Computed values

Ge dangling bond with two Ge and one O back bonds near the Ge(001)/Al2O3 interface (0.3 Å into the Ge from interface 2, the lower (001) face of Ge against Al2O3, total charge 0, reaction: Ge-H + H′2 → Ge-H′ + HH′) was studied in RPBE (remark: one path at one site in one model; more than one step, with one saddle converged; not checked against measurements), where its forward barrier equals 1.55 eV and its reverse barrier equals 1.55 eV. A Si dangling bond (backed by two Si and one Ge, a centre of the Pb family) near the interface of SiO2 on Si0.5Ge0.5(001) with the in-plane lattice parameter of the Si0.5Ge0.5 fixed to that of Si (0.9 Å into the Si0.5Ge0.5 from interface 1, total charge 0, reaction: Si• + HCl → Si-Cl + H) was studied in r2SCAN meta-GGA (remark: one path at one site in one model; a route with other bond changes is lower; the released atom ends up bonded, not free; not checked against measurements), where its forward barrier equals 0.63 eV. Within RPBE, a near-interface oxygen vacancy at the Al2O3/In0.5Ga0.5As(001) interface with cation termination (5.8 Å into the amorphous Al2O3 from interface 1, the upper cation-terminated (001) face of In0.5Ga0.5As against Al2O3, total charge 0, reaction: the O vacancy + H2 → 2 H on its cations) (remark: one path at one site in one model; the H2 is bound to the site; not checked against measurements) is found to have a forward barrier of 0.07 eV, a reverse barrier of 1.67 eV and a reaction energy (final less initial state) of -1.60 eV.